Computed values

MoO2Br2* → MoOBr2* + O* on Mo(110) precovered with 10.7 Si/nm², surface cell area 1.12 nm² / harmonic transition-state theory on optB88-vdW//rev-vdW-DF2 (remark: the same calculation in rev-vdW-DF2 missed its lab check on clean surfaces' barriers; the barrier may be far too high, as the path may not begin at the reactant's lowest pose; only an estimate, as no saddle converged; may be too fast, as any rise to the separated fragments isn't counted) / log10 of the reaction probability per collision from the gas (300 °C): 0.0
the reaction Ru(C6H6)(chd)* → Ru(C6H6)* + chd* on Ru(0001) precovered with 5.0 O per nm², 1.59 nm² cell, chd: 1,3-cyclohexadiene / harmonic transition-state theory on rev-vdW-DF2 (remark: this method missed its lab check on clean surfaces' barriers; the path may rise further; any barrier to entering the layer is left out; only an estimate, as no saddle converged; may be too fast, as any rise to the separated fragments isn't counted) / log10 of the reaction probability per collision from the gas (300 °C, if the layer doesn't block it): -1.0